Calculated properties

## Sc3MgRu4 [R-3m, #166]
r²SCAN results
field gradient Vzz (Mg): -0.07 ×10²¹ V/m²
field gradient's asymmetry (Mg): 0.00
quadrupole coupling size (Mg): 0.352 MHz
highest NQR line (Mg): 0.106 MHz

## LaRh3Pd2 [P6/mmm, #191]
r²SCAN results
field gradient Vzz (La): 7.93 ×10²¹ V/m²
field gradient's asymmetry (La): 0.00
quadrupole coupling size (La): 39.5 MHz
highest NQR line (La): 8.46 MHz
field gradient Vzz (Rh): -1.68 ×10²¹ V/m²
field gradient's asymmetry (Rh): 0.10

## SrSn5Cl12 [C2/m, #12]
r²SCAN+rVV10 results
field gradient Vzz (Sr): 4.43 ×10²¹ V/m²
field gradient's asymmetry (Sr): 0.01
quadrupole coupling size (Sr): 32.7 MHz
highest NQR line (Sr): 5.45 MHz

## Ta4BTe5 [C2/m, #12]
r²SCAN results
field gradient Vzz (B): -0.53 ×10²¹ V/m²
field gradient's asymmetry (B): 0.27
quadrupole coupling size (B): 0.518 MHz
highest NQR line (B): 0.262 MHz